Calculated properties

## (11$\bar{2}$0) LiNbO3-type LiTaO$_{3}$ surface, film thickness 10.4 Å
HSE06@PBE results
electron affinity: 2.54 eV

## W$_{3}$MoS$_{5}$Se$_{3}$ (space group P3m1), Sb-on-Se substitution (site 1 of 3), substituted fraction x = 1/9
PBE+D3(BJ) results
remark: doubtful: the moment doesn't fit the electron count, so bands are partly filled on this k-mesh
net spin moment of the cell: 0.750 μB
largest spin moment on one atom: 0.091 μB